gas-phase reaction GeH₄ + HI → GeH₃I + H₂ by ωB97X-D3(BJ) -> length of the newly formed Ge–I bond in the first product 2.49 Å, MBO of the newly formed Ge–I bond in product 1 1.04, Hirshfeld atomic charge of germanium in product 1 0.27 e, second-product H–H separation for the newly formed bond 0.76 Å, second-product Mayer bond order for the new H-H bond 1.00
gaseous GeI3, name: triiodogermyl radical by ωB97X-D3(BJ) -> Ge–I interatomic distance (central atom to ligand) 2.490 Å, θ(I–Ge–I) 109 deg